Computed values

| crystal | symmetry | case | functional | remark | result |
|---|---|---|---|---|---|
| orthorhombic In2GaAlSbAs3 | No. 25 | - | HSE03 | doubtful: it includes the strain energy of another functional's geometry | formation energy referenced to the Pmm2 phases of In2GaAlSb4 and In2GaAlAs4 10.46 meV per atom |
| orthorhombic TiTaN(100) surface | No. 65 | 7.0 Å film | PBE | - | WF 3.53 eV |